Calculated properties

MnMoSe4 (P-6m2) was studied in r2SCAN+rVV10, where its √⟨u_c²⟩ of Mn at 298 K equals 0.098 angstrom, its Mn RMS displacement ⊥ c at 298 K equals 0.086 angstrom, its √⟨u_c²⟩ of Mo at 298 K equals 0.081 angstrom, its Mo RMS displacement ⊥ c at 298 K equals 0.067 angstrom, its √⟨u_c²⟩ of Se at 298 K equals 0.093 angstrom and its Se RMS displacement ⊥ c at 298 K equals 0.084 angstrom.

Within r2SCAN + spin-orbit coupling, TiTaMoCo (F-43m) is found to have a magnetic anisotropy constant K of 0.041 MJ/m³ and a magnetic anisotropy ΔE of 0.015 meV per magnetic atom.

Within r2SCAN + spin-orbit coupling, holes in Ge3Si2O(PO4)6 (P-31c) (remark: The holes are so heavy that they may hop rather than move in bands, which the calculation assumes) is found to have a thermopower at 300 K for a doping level of 1e+21 cm⁻³ of 155 μV K⁻¹.

tetragonal scheelite BiVO4 (I41/a) (on the r2SCAN structure) was studied in G0W0 and the Bethe-Salpeter equation, for the lowest exciton, which may be dark or indirect (remark: estimated for the indirect exciton, with the direct one at 3.07 eV), where its theoretical optical gap E_opt equals 3.00 eV.

Co2NiIr (P2/m) was studied in r2SCAN + spin-orbit coupling, where its magnetic anisotropy constant K equals 4.87 MJ/m³, its magnetic anisotropy ΔE equals 0.48 meV per magnetic atom, its anisotropy field equals 9.8 T, its magnetic hardness parameter equals 1.98 and its theoretical maximum energy product equals 310 kJ/m³.

The 189Os Mössbauer spectrum of La6OsCl10 (P-1) was studied in r2SCAN+rVV10, where its Os quadrupole coupling constant equals 62.99 mm/s, its EFG Vzz (Os) equals 88.4 ×10²¹ V/m² and its EFG asymmetry parameter η at the Os site equals 0.19.

YTi2CoIr (I4mm) was studied in DFT-r2SCAN, where its unsigned quadrupole coupling constant (QCC) of Ir equals 191 MHz and its highest Ir NQR frequency equals 95.3 MHz.

Within r2SCAN + spin-orbit coupling, Fe14IrGe (Cmmm) is found to have a magnetic anisotropy constant K of 0.85 MJ/m³, a magnetic anisotropy ΔE of 0.073 meV per magnetic atom, an anisotropy field of 0.93 T, a magnetic hardness parameter of 0.45 and a theoretical maximum energy product of 1013 kJ/m³.

Sc5ZrC4 (C2/m) was studied in DFT-r2SCAN, where its average volume per atom equals 15.7 Å3/atom.

Within DFT-r2SCAN, VCrP2 (P-3m1) is found to have a TCW of -10 K.

Within DFT-r2SCAN, the Mössbauer hyperfine parameters of 193Ir in Ca2Ni3IrSn4 (P-4m2) is found to have a quadrupole splitting ΔEQ of Ir of -0.38 mm/s, an EFG Vzz (Ir) of -2.48 ×10²¹ V/m² and an EFG asymmetry parameter η at the Ir site of 0.00.

the Zn0.625Cd0.375Se0.3125Te0.6875/InPSb (Sb content 31.25%) interface on GaSb(110) was studied in HSE06 + spin-orbit coupling, where its theoretical band gap Eg of InP0.6875Sb0.3125 equals 0.545 eV.

Within HSE06 + spin-orbit coupling, holes in YBiO3 (R3c) is found to have a thermopower at 900 K for a doping level of 1e+18 cm⁻³ of 830 μV K⁻¹, a thermopower at 900 K for a doping level of 1e+19 cm⁻³ of 632 μV K⁻¹, a thermopower at 900 K for a doping level of 1e+20 cm⁻³ of 433 μV K⁻¹ and a thermopower at 900 K for a doping level of 1e+21 cm⁻³ of 235 μV K⁻¹.

LiCm2OsO6 (P21/c) was studied in DFT-r2SCAN, where its unsigned quadrupole coupling constant (QCC) of Os equals 69.0 MHz and its highest Os NQR frequency equals 35.8 MHz.

YCu3Ti4O12 (Im-3) was studied in DFT-r2SCAN, where its spin-wave stiffness constant D equals 499 meV Å² and its exchange stiffness constant Aex equals 2.0 pJ/m.

Within DFT-r2SCAN, the 197Au Mössbauer spectrum of LaMg2Au2Ge2 (R-3m) is found to have a quadrupole splitting ΔEQ of Au of 1.32 mm/s, an EFG Vzz (Au) of 12.4 ×10²¹ V/m² and an EFG asymmetry parameter η at the Au site of 0.00.

SnS on BiTeI was studied in r2SCAN+rVV10 with HSE06 band edges (remark: unreliable, as it has next to no gap), where its ΔEc (SnS relative to BiTeI) equals 2.313 eV.

Within r2SCAN + spin-orbit coupling, Ni4Rh2Pt3 (C2/m) is found to have a magnetic anisotropy constant K of 1.78 MJ/m³, a magnetic anisotropy ΔE of 0.22 meV per magnetic atom, an anisotropy field of 7.1 T, a magnetic hardness parameter of 2.36 and a theoretical maximum energy product of 80 kJ/m³.

Within DFT-r2SCAN, La4IrAl (F-43m) is found to have an EFG Vzz (Ir) of 25.9 ×10²¹ V/m², an EFG asymmetry parameter η at the Ir site of 0.00, an unsigned quadrupole coupling constant (QCC) of Ir of 511 MHz and a highest Ir NQR frequency of 256 MHz.

The Mössbauer hyperfine parameters of 197Au in CaAu2In4 (Cmmm) was studied in DFT-r2SCAN, where its quadrupole splitting ΔEQ of Au equals -2.39 mm/s, its EFG Vzz (Au) equals -22.3 ×10²¹ V/m² and its EFG asymmetry parameter η at the Au site equals 0.25.

PbTe (P63/mmc) was studied in r2SCAN+rVV10, where its electronic density of states N(EF) with SO coupling equals 0.03 per eV per atom.

Within DFT-r2SCAN, Y12Ni6Zn (Im-3) is found to have a TCW of 12 K.

The point defect Ba_i in BaGe2O5 (Cmce) (in the growth that favours it most) was studied in r2SCAN with HSE06 band edges, where its defect formation energy at the valence band maximum (q = +2) equals 2.48 eV, its defect formation energy at the valence band maximum (q = +1) equals 4.80 eV and its defect formation energy at the valence band maximum (q = 0) equals 7.61 eV.

Within r2SCAN+rVV10 with HSE06 band edges, the point defect Gd_Hf in Tl2HfSe3 (P21/m) (remark: 4f levels left out) is found to have an acceptor level (0/−1) above Ev of 0.01 eV and an acceptor level (0/−1) below Ec of 1.02 eV.